Simulation summary

| Compound | Symmetry | System | Theory | Remark | Result |
|---|---|---|---|---|---|
| Ga4Al3N7 | R3m | - | DFT (PBEsol) | - | isotropically averaged refractive index n(λ → ∞) 2.311; linear birefringence (e-ray index minus o-ray index) -0.010 |
| ZrTe2Se | P21/m | - | HSE12s | - | theoretical energy band gap 0.0 eV |
| Mo3In | P4/mmm | - | SOGGA | - | elastic stiffness constant C13 156.6 GPa; elastic stiffness constant C33 228.9 GPa; elastic stiffness constant C44 110.9 GPa; polycrystalline Poisson's ratio ν (Hill average) 0.316; vL (polycrystal) 5.448 km s⁻¹; vt (polycrystal) 2.828 km s⁻¹ |
| In3GaAsPSb2 | Cm | -1.5% biaxial strain in the (001) plane, other dimensions held | DFT (PBEsol) | without LO-TO splitting | highest-frequency Γ mode without LO–TO splitting 343 cm-1 |